BaZnGaGe2 [#119]; r2SCAN meta-GGA; Drude plasma energy ħΩ_p: 4.25 eV; root mean square (RMS) electron velocity on the Fermi surface: 8.79 ×10⁵ m/s; ρ0λ product: 25.2 ×10⁻¹⁶ Ω m²; minimum unscreened plasma frequency: 2.04 eV; maximum plasma frequency: 5.01 eV; best-axis ρλ: 18.7 ×10⁻¹⁶ Ω m²